Compound  Case  Method  Closest nonbonded contact between adsorbate Cl and surface H [Å]  Largest B-Cl bond length change, adsorbed minus free molecule [Å]
BCl3 adsorbed on α-cristobalite SiO2(101) with 4.9 Si-CH3 per nm²  coverage 0.61 per nm², intact  r2SCAN+rVV10  3.03  0.002